DFT results

crystal & case & method & remark & result \\
\hline
β-Si$_{3}$N$_{4}$(0001) with 6.0 NH$_{2}$/nm² and 6.0 NH/nm² & band of the bend of NH bonded to Hf and Si (one mode per cell) at the reacting site after the step N-H* + N-Hf(NH2)3* → (N)2Hf(NH2)2* + NH3 (earlier: HfCl4 binds at N-H and loses Cl as HCl, then NH3 replaces the grafted group's Cl with NH2, releasing HCl (three times)), 1.5 nm² cell & PBEsol & not checked against measurements; the product may have lower forms & infrared band strength per cell for out-of-plane polarisation 32 km/mol \\
SiO$_{2}$(101) (α-cristobalite, 4.9 single silanols/nm²) & band of the Si-O stretch of O bonded to Hf and Si (mixed with the Hf-O stretch of O bonded to Hf and Si; one mode per cell) at the reacting site before the step O-HfCl2(OH)* + H2O → O-HfCl(OH)2* + HCl (earlier: HfCl4 binds at O-H and loses Cl as HCl, then H2O replaces the grafted group's Cl with OH, releasing HCl), 1.6 nm² cell & PBEsol & not checked against measurements; rough, from few k-points & in-plane infrared intensity I$_{x}$ + I$_{y}$ per cell 460 km/mol \\